DFT results

Formula & Symmetry & Case & Method & Remark & Vacuum work function [eV] \\
\hline
ruthenium boride (RuB) & P6$_3$/mmc & (10$\bar{1}$0) surface plane, d$_{slab}$ = 4.9 Å & HSE06 & - & 5.28 \\
intermetallic Mg$_2$Zn$_3$Al$_2$ & - & (010) slab, approximately 10 Å thick, indexed in the unit cell of the ordered structure & r2SCAN & - & 4.20 \\
barium silver silicide (BaAgSi) & Immm & (100) surface plane, d$_{slab}$ = 8.9 Å & r2SCAN & - & 3.07 \\
Ta$_2$CS$_2$ & - & 2D sheet & PBEsol & - & 5.36 \\
titanium silicide (TiSi) & Cmcm & (010) surface plane, d$_{slab}$ = 18.6 Å & HSE06 & - & 3.47 \\
intermetallic BaPd$_2$Ga & P6$_3$/mmc & (10$\bar{1}$0) surface plane, d$_{slab}$ = 11.4 Å & mBEEF & - & 3.12 \\
intermetallic TaZn$_8$ & I4/mmm & (100) surface plane, d$_{slab}$ = 4.1 Å & PBEsol & - & 4.33 \\
In$_3$AsSb$_2$ & Cmc2$_1$ & (100) surface plane, d$_{slab}$ = 8.7 Å & WC & - & 4.27 \\
Bi2S2Se & - & Br substituting for Se in a sheet, 1 in 7 & r2SCAN+D4 & - & 4.69 \\
Pd$_6$Ge$_2$As & P$\bar{6}$2m & (10$\bar{1}$0) surface plane, d$_{slab}$ = 17.8 Å & rev-vdW-DF2 & - & 4.82 \\
ZrTi$_3$C$_2$S$_2$ & P3m1 & (11$\bar{2}$0) surface plane, d$_{slab}$ = 4.8 Å & r2SCAN & - & 3.73 \\
Ni4ZnAl3 & P4/mmm & (110) surface, 4.0 Å film & r2SCAN & - & 4.70 \\
intermetallic Sr$_2$Pd$_2$Ag & P4/mbm & (100) surface plane, d$_{slab}$ = 14.8 Å & WC & - & 1.58 \\
SrMgZn2 & R-3m & (11-20) surface, 4.6 Å film & HSE06 & - & 3.18 \\
intermetallic MgYTl & P$\bar{6}$2m & (10$\bar{1}$0) surface plane, d$_{slab}$ = 19.4 Å & r2SCAN & - & 3.42 \\
Y3Ru2Au & P4/mmm & (110) surface, 4.8 Å film & PBEsol & - & 2.91 \\
NbTe2 & P63/mmc & sheet, 1 layer & LDA & - & 4.83 \\
Hf3Ru2Ir & P4/mmm & (101) surface, 9.2 Å film & r2SCAN+SOC & - & 3.50 \\
pyrite PdN$_2$ & Pa$\bar{3}$ & (110) surface plane, d$_{slab}$ = 3.4 Å & PBEsol & doubtful: a label or description may not fit the structure that was computed & 4.65 \\
BaPdInSn2 & I4mm & (100) surface, 4.8 Å film & LDA & - & 3.45 \\
intermetallic Sc$_4$Rh$_2$CuZn & R$\bar{3}$m & (10$\bar{1}$0) surface plane, d$_{slab}$ = 3.9 Å & PBEsol & - & 3.21 \\
intermetallic Pt$_3$Ag$_2$ & R$\bar{3}$m & (10$\bar{1}$1) surface plane, d$_{slab}$ = 9.6 Å & PBEsol & - & 5.15 \\
intermetallic Sc$_2$RuSn & - & (110) slab, ~9 Å thick, indexed on the ordered crystal's axes, outermost Ru replaced by Rh & PBEsol & - & 3.93 \\
intermetallic LaCo$_2$Ga$_5$ & Immm & (010) surface plane, d$_{slab}$ = 13.7 Å & r2SCAN & - & 4.09 \\
yttrium iridium gallium silicide (YIr$_2$GaSi) & P4/nmm & (100) surface plane, d$_{slab}$ = 4.1 Å & PBEsol & - & 4.23 \\
Ba$_2$TaS$_2$Se$_2$ & I4/mmm & (100) surface plane, d$_{slab}$ = 4.8 Å & HSEsol & - & 2.77 \\
intermetallic Zr$_3$NbBi & - & (001) slab, ~11 Å thick, indexed on the ordered crystal's axes, outermost Bi replaced by Sb & r2SCAN & - & 4.03 \\
intermetallic RhSn$_2$ & I4/mcm & (101) surface plane, d$_{slab}$ = 10.6 Å & r2SCAN & - & 4.44 \\
intermetallic Y$_2$ScRh$_3$ & - & (010) slab, t$_{film}$ ≈ 14 Å, surface ∥ parent {110}_cubic, outermost Rh → Ir & HSE06 & - & 3.41 \\
titanium copper gallium nitride (Ti$_4$CuGaN$_2$) & P$\bar{6}$m2 & (11$\bar{2}$0) surface plane, d$_{slab}$ = 7.4 Å & HSE06 & - & 3.05 \\
intermetallic CoGa$_2$Al$_6$ & P$\bar{6}$2m & (10$\bar{1}$0) surface plane, d$_{slab}$ = 5.9 Å & PBEsol & - & 4.43 \\
intermetallic Co$_2$CuAl$_4$ & I4/mmm & (101) surface plane, d$_{slab}$ = 11.0 Å & PBEsol & - & 4.21 \\